First-principles data

| compound | symmetry | case | theory | remark | result |
|---|---|---|---|---|---|
| gas-phase ion-pair formation e⁻ + ZnMe(OiPr) → ZnMe⁻ + OiPr⁺ (rearranged) + e⁻ | - | - | PBE0-D3(BJ)//ωB97X-D3(BJ) | not checked against measurements | thermochemical threshold energy at 0 K 8.52 eV |
| amorphous 3:1:2 indium-gallium-zinc oxide | - | Zn atom (bonded to 4 O at 1.91 to 2.02 Å), defect-free, melt-quenched sample 5 | DFT-r2SCAN | such values missed their lab check; a learned potential made the glass | quadrupole coupling C_Q of ⁶⁷Zn 28.9 MHz; field-gradient asymmetry η 0.21 |
| gaseous W(C6H6)(CO)2 | - | name: (benzene)dicarbonyltungsten | ωB97M-V//ωB97X-D3(BJ) | - | electronic energy of the triplet relative to the singlet 0.20 eV |
| interstitial O in amorphous In-Zn-O with an In/Zn atomic ratio of 1/1 | - | where, in charge state 0, a peroxide bond joins an O lying 2.12 Å from Zn and 2.19 Å from In to an O lying 2.25, 2.34 and 2.55 Å from three In atoms, E_F at the conduction band bottom, referenced to half the energy of O₂ | HSE06 (relaxed in HSE06) | a learned potential made the glass; not checked against measurements, and a related check on crystals missed; one site in one model; includes a lasting rearrangement of the glass | formation energy (charge -1) 0.77 eV; formation energy (charge -2) -0.15 eV |
| isolated slab with 6 metal-atom layers built from bulk P21/c Hf₀.₅Zr₀.₅O₂ in the (1̄01) orientation | - | bare, with alternating planes of hafnium and zirconium | one-shot HSE06 on r2SCAN+rVV10 orbitals and geometries | not checked against measurements | surface energy (mean of both faces) 1.37 J/m2; energy relative to the bulk monoclinic (P21/c) phase 498.3 meV per cation |
| hexagonal GaN | - | Li substituting for Ga | r2SCAN with HSE06 band edges | a further charge may be stable | highest stable charge 0.00 e; lowest stable charge -2 e |
| the gas-phase dissociative ionization e⁻ + Mo(CO)(NH3) → Mo(NH3) + CO⁺ + 2 e⁻ | - | - | B2GP-PLYP-D3(BJ)//ωB97X-D3(BJ) | not checked against measurements; a ground state's spin is unsure | thermochemical threshold energy at 0 K 15.37 eV |
| charge-compensated Sc-doped tetragonal Hf₀.₅Zr₀.₅O₂ (P42/nmc) with Sc on 6.25% of cation sites and vacancies on 1.56% of O sites | - | +1% biaxial strain relative to the polar phase's (111) plane, lowest-energy orientation for this phase, one Hf₁₅Zr₁₅Sc₂O₆₃ SQS cell | DFT-r2SCAN | the same calculation in r2SCAN+rVV10 missed its lab check | energy relative to the polar Pca21 film 34.3 meV per formula unit |
| bare amorphous InGaZnO4 | - | surface Ga atom (bonded to 3 O, and to C of the adsorbate; 1.8 Å below the adsorbate-free surface's top heavy atom) beside intact adsorbed C2H4, coverage 0.86 per nm² | PBEsol ΔSCF on r2SCAN+rVV10 geometries | its lab check passed, but had no case like this; one small patch, and a learned potential made the glass; a bond of the surface opens | core-level Ga 2p3/2 binding-energy shift (relative to the substrate's own line) -0.23 eV |
| sinoite (Si₂N₂O) | - | O antisite on the N site, charge -2, spin 1/2, about C1 symmetry, nucleus: O with 3 Si at 1.75 to 1.88 Å, part of the defect, 1.78 Å from the atom with the most spin | DFT-HSE06 | this charge is never the stable one | principal ¹⁷O hyperfine value (smallest in size) 3.75 MHz; principal ¹⁷O hyperfine value (middle in size) 6.51 MHz; principal ¹⁷O hyperfine value (largest in size) -24.0 MHz; core-polarization part of the isotropic ¹⁷O hyperfine coupling 7.72 MHz |
| scandium-doped Hf₀.₅Zr₀.₅O₂ in the polar Pca2_1 phase, Sc on 18.8% of cation sites with compensating V_O on 4.69% of O sites | - | zero stress, single Hf₁₃Zr₁₃Sc₆O₆₁ SQS, single domain, axis 1 ∥ long axis, axis 3 ∥ P (fluorite reference) | DFT-PBEsol | not checked against measurements; the polar phase is strongly distorted; a more distorted form of the stress-free polar phase is lower | piezoelectric constant e31 0.87 C/m²; piezoelectric constant e32 -0.65 C/m²; piezoelectric constant e15 0.38 C/m²; piezoelectric constant e24 0.98 C/m² |
| Al-doped HfO₂/SiO₂ dielectric stack on the (001) surface of silicon | - | mean line of the regular Si atoms inside the Si in a stack | r2SCAN ΔSCF on HSE06 geometries | one small model of the interface | core-level Si 2p binding energy (from the valence band maximum of Si, calibrated to one measured line) 99.28 eV |
| monoclinic HfO2(001) on amorphous SiO2 | - | O atom (bonded to 1 Si at 1.71 Å and 2 Hf at 2.08 to 2.12 Å; 2.0 Å from the defect's centre; 0.1 Å into the monoclinic HfO2 from the interface) at an O vacancy (charge -1; spin moment 1 μB; 0.2 Å into the monoclinic HfO2 from the interface) in a stack | HSE06 ΔSCF | atoms' shifts narrowly missed their lab check; one small model of the interface; the mean of any spin-split line | core-level O 1s binding-energy shift (relative to the mean line inside the monoclinic HfO2 without the defect) -0.17 eV |
| Mo | Im-3m | Mg on Mo's site at the ⟨100⟩ edge dislocation, Burgers vector ⟨100⟩, line along ⟨011⟩, glide plane (011), one defect per 8.9 Å of line | RPBE on PBEsol geometries | the same calculation in r2SCAN missed its lab check in other metals | binding energy to the dislocation (positive if they attract) 0.88 eV |
| N in place of one W atom 4.4 Å below the W(110) surface | - | N relaxes off the site | RPBE on rescaled rev-vdW-DF2 geometries | the same calculation in rev-vdW-DF2 missed its lab check on pure metals | substitution energy (N taken from gaseous NH3 minus 3/2 H2, W returned to solid W) 3.31 eV |
| reaction Al(acac)Cl* → Al(acac)* + Cl* on Al-terminated RuAl(100) | - | acac: acetylacetonate | harmonic transition-state theory on RPBE//rev-vdW-DF2 | the saddle has no imaginary mode on a rigid slab | log10 of the forward rate constant in s⁻¹ (200 °C) 3.9; log10 of the forward rate constant in s⁻¹ (300 °C) 5.5; log10 of the forward rate constant in s⁻¹ (400 °C) 6.6; log10 of the backward rate constant in s⁻¹ (300 °C, per site at unit coverages) 9.2 |
| clean (111) surface of copper | - | reaction CH3O3S* → CH3O2S* + O* at a full inhibitor layer of methanesulfonic acid (bound by MeSO3H → CH3SO3* + ½ H2; 5.4 per nm²), 1.48 nm² surface unit cell | r2SCAN+rVV10 | this method missed its lab check on layers' densities and losses; other bonds change too | largest barrier from a minimum on the path itself 1.83 eV |
| Si(OH)₃-OSi(OH)₃ in an aqueous medium | - | pre-attack state, target bond denoted by the dash | ωB97M-V/SMD//B3LYP-D4 | - | Si-O Wiberg bond order (bond to the leaving group) 0.70; intrinsic atomic orbital charge on the central Si 1.98 e; intrinsic atomic orbital charge on the leaving O -1.03 e; HOMO energy -11.518 eV; LUMO energy (may be a diffuse state) 0.468 eV |
| FSG dielectric (SiOF) with [F] = 7 at.% (Si₃₆F₈O₆₈) | - | reaction Si-F + NH3 → Si-NH2 + HF of one molecule with one Si-F bond, for a single 1.58 Å bond judged typical, the attacked silicon binding fluorine at 1.58 Å and three oxygen atoms at 1.61, 1.61 and 1.61 Å, the leaving fluorine binding 1 Si | r2SCAN+rVV10 | this method missed its lab check on reaction energies; the glass is a bond-switching model | reaction energy (from the free gas and the empty glass, with the by-product removed to the gas, negative if favourable) 0.77 eV |
| reaction Ti(C6H6)2* → Ti(cyclo[CCHCHCHCHCH])(C6H6)* + H* on Si-terminated C54-TiSi2(111) | - | - | rev-vdW-DF2 | this method missed its lab check | activation barrier from the adsorbed reactant 0.58 eV; energy of the transition state relative to the gas-phase reactant -0.48 eV |
| HCl adsorbed on bare bixbyite In2O3(111) | - | coverage 0.56 per nm², intact | rev-vdW-DF2//r2SCAN+rVV10 | not checked against measurements; at best metastable, as a reacted form is lower in r2SCAN+rVV10 | adsorption energy (negative if bound) -0.31 eV |
| CH3C(C)CH adsorbed on Al/Co-terminated CoAl(110) | - | - | rev-vdW-DF2 | - | shortest bond from adsorbate C to surface Co 1.82 Å; shortest bond from adsorbate C to surface Al 1.99 Å; longest C-C bond length within the adsorbate 1.51 Å; longest C-H bond length within the adsorbate 1.11 Å |
| surface reaction H₂O(ads) + O(ads) → 2 OH(ads) on Ir(111) | - | - | rev-vdW-DF2 | this method missed its lab check; the top lies below the separated reactants or products | activation barrier from the separately adsorbed reactants 0.28 eV |
| In | I4/mmm | body-centred tetragonal structure, in tension along [110], other stresses relaxed | DFT-r2SCAN | in r2SCAN the structure is unstable, or nearly so, even before it's strained; so low a stress is rough, and there may be a later peak | true tensile stress (at 1% tensile strain) 0.14 GPa; true tensile stress (at 1.75% tensile strain) 0.24 GPa; true tensile stress (at 2.1% tensile strain) 0.24 GPa; true tensile stress (at 2.5% tensile strain) 0.24 GPa |